1. VNbSe$_4$ (001) surface [P2$_1$/c], 8.6 Å slab: PBEsol mean distance to the nearest neighbour 2.385 Å, distance between the film's outermost nuclei 6.947 Å, shortest distance between two atoms 2.281 Å
2. ordered SbAsSe$_{1.5}$Te$_{1.5}$ [Cm], phosphorus atom occupying a selenium lattice site (PSe) (site 1 of 3), 1 of 9 replaced: PBE+D3(BJ) lattice constant a 6.888 Å, lattice constant b 4.011 Å, lattice constant c 19.14 Å, mean distance from the doped site to its 6 nearest neighbours 2.752 Å, change in volume per atom -1.452 %
3. CsLaS$_2$ [R$\bar{3}$m], neutral lanthanum vacancy (VLa), biaxial ε$_∥$ = +2%, (0001) plane in the ordered lattice's basis, cell size 28 atoms: r2SCAN net spin moment of the cell 3 μB, largest spin moment on one atom 0.328 μB
4. ordered In$_{0.4}$Ga$_{0.6}$As (100) surface [C2], 18.5 Å slab: PBE0@PBE computed smallest direct gap 2.012 eV [measured: In0.4Ga0.6As (alloy, F-43m): band gap = 0.9 eV (polycrystal, direct, n-type, extrapolated to 0 K, optical absorption)]
5. InB2N3 [Cm]: PBE lattice constant a 4.808 Å, lattice constant b 8.255 Å, lattice constant c 3.576 Å, density 4.470 g/cm³, mean distance to the nearest neighbour 1.570 Å, mean distance from In to its 4 nearest neighbours 2.155 Å
6. AuZnGa [P$\bar{6}$2m]: r2SCAN (remark: doubtful) density of states within about 0.2 eV of the Fermi level 0.261 states/eV per atom
7. V$_6$Ni$_{16}$Si$_7$ G-phase, neutral silicon vacancy (Vac$_{\mathrm{Si}}$) (site 2 of 2), 29-atom supercell: PBE density of states within about 0.4 eV of the Fermi level 0.949 states/eV per atom, spin polarisation near the Fermi level 21.14 %, net spin moment of the cell 6.295 μB, largest spin moment on one atom 0.762 μB
8. ScInSiGeO$_7$ [P1]: MACE-MPA-0 (machine-learned potential) shear modulus (Hill average) 54.54 GPa, Young's modulus (Hill average) 144.7 GPa, highest zone-centre vibration of the computed cell 1004 cm⁻¹, Poisson's ratio (Hill average) 0.326, longitudinal speed of sound in a polycrystal 6.905 km/s, transverse speed of sound in a polycrystal 3.507 km/s
9. beta-quartz GeO$_2$ [P6$_2$22]: r2SCAN density 3.527 g/cm³, mean distance to the nearest neighbour 1.731 Å, lattice constant a 5.374 Å, lattice constant c 5.910 Å, mean distance from Ge to its 4 nearest neighbours 1.731 Å [measured: GeO2 (rutile, P42/mnm): density = 6.277 g/cm³]
10. In2Al3SbAs4 [P1], neutral Sb-on-Al antisite (site 1 of 3), 30-atom cell: HSE06@PBE computed widest gap near the Fermi level 0.650 eV
11. ThGaSi (100) surface [I$\bar{4}$m2], 6.2 Å slab: PBEsol work function 3.85 eV
12. MoW2Se3Te3 [Cm]: r2SCAN+D3(BJ) formation energy -0.38 eV per atom
13. ZrSnS$_4$ [P2/m]: PBE+D3(BJ) volume 22.1 Å³ per atom
14. half-Heusler TaFeSb (110) surface, 10.4 Å slab: WC work function 4.25 eV
15. WTiSiGe [Pmm2], neutral germanium antisite on the tungsten site (GeW), 32-atom supercell: PBEsol density of states within about 0.4 eV of the Fermi level 0.470 states/eV per atom
16. ordered Ge$_{0.5}$Si$_{2.5}$N$_4$ [I$\bar{4}$], sulfur atom occupying a nitrogen lattice site (SN) (next to 1 Ge and 2 Si), 1 of 16 replaced: LDA (remark: doubtful: it includes the strain energy of another functional's geometry) substitution energy 4.86 eV
17. ordered Si$_{0.125}$Ge$_{0.875}$ [P$\bar{4}$3m]: PBE bulk modulus 60 GPa
18. ordered LiTa$_{0.5}$Nb$_{0.5}$O$_3$ [R$\bar{3}$]: PBEsol bulk modulus 149 GPa
19. GeSb2Te4, neutral Ge vacancy in a sheet, 28-atom cell, from the pure elements: MACE-MPA-0 (machine-learned potential) formation energy 1.01 eV
20. ZrV2W3Si3 [Amm2]: r2SCAN formation energy -0.34 eV per atom
21. Ru$_2$CoNi$_3$Al$_6$ [Cmmm], neutral interstitial carbon atom (C$_{\mathrm{i}}$), 36-atom supercell: PBE largest shift of a host atom 0.337 Å
22. CSi$_3$ [P3m1]: PBE lattice constant a 3.425 Å, lattice constant c 11.73 Å
23. Si4H, sheet: HSE06@PBE ionization potential 5.10 eV
24. Li$_4$NH (001) surface [I4$_1$/a], 7.4 Å slab: PBE0@PBE electron affinity 1.03 eV